DFT results

With r²SCAN-L, we obtain for a neutral missing strontium atom (site 1 of 2) in HfNb2O9Sr3 [P4/mmm, #123] (30-atom supercell, elemental reference states) (remark: doubtful: it includes the strain energy of another functional's geometry) a formation enthalpy of 2.4 eV.
With DFT (LDA), we obtain for a neutral Ca vacancy (8-fold site) in Ca3IrSn3 [P-1] (28-atom cell, from the pure elements) (remark: doubtful: it includes the strain energy of another functional's geometry) a formation enthalpy of 3.3 eV.
Calculations on a neutral missing oxygen atom in zinc oxide [Pbca, #61] (32-atom host supercell, Zn-rich regime) with DFT-PBEsol yield a formation enthalpy of 0.9 eV.
Calculations on a neutral missing platinum atom (site 2 of 3) in Ca2Pt4Si3Zn [P-4m2, #115] (40-atom supercell, elemental reference states) with DFT (r2SCAN) yield a formation enthalpy of 1.7 eV.